DFT results

When InGaSe2 (C2/c) (on the lattice of InGaS2) is calculated with HSE06, the computed VBM–CBM gap is 0.00 eV.

We ran sX-LDA on LiCuGa2Se4 (I-42m) and found that its computed VBM–CBM gap is 1.69 eV.

We ran HSE06 on MAX-phase AlNTi2 ((0001) biaxial strain, ε = +1%) and found that its computed VBM–CBM gap is 0.00 eV. In the lab, unstrained AlNTi2 (MAX phase, P63/mmc) shows a band gap of 0 eV (a metal, no gap).

We ran LDA on F6HfSr (Fm-3m) and found that its computed VBM–CBM gap is 7.02 eV.

When CsRbLi2Te2 (P4mm) (on the lattice of CsKLi2Te2) is calculated with HSE06, the computed VBM–CBM gap is 3.00 eV.

When Ag3Ir2 (R-3m) is calculated with HSE06, the computed VBM–CBM gap is 0.00 eV.

We ran MN15 on CsRbLi4BiSb (Pmm2) (at 2 GPa) and found that its computed VBM–CBM gap is 2.07 eV.

When Ta5V (P4/mmm) (-1.5% [110] uniaxial strain) is calculated with r2SCAN+D3(BJ)-ATM, the computed VBM–CBM gap is 0.00 eV.

When AlCr3 (Fm-3m) is calculated with PBEsol (remark: doubtful), the computed VBM–CBM gap is 0.00 eV.

When Ca3S2Se (P-3m1) ((10-10) biaxial strain, ε = -1.2%) is calculated with r2SCAN+D4, the computed VBM–CBM gap is 2.51 eV.

When Al3BP3Sb (Pmm2) (on the lattice of Al3BP3As) is calculated with HSE03+SOC, the computed VBM–CBM gap is 0.00 eV.

When B3N4Ti (Pm) is calculated with HSE06, the computed VBM–CBM gap is 0.00 eV.